Computed values

compound; symmetry; method; softest optical mode frequency at q = 0 (negative if unstable) [cm^-1]
trigonal Mg3Cd3S4Te2; P3m1; DFT-PBEsol; 21.50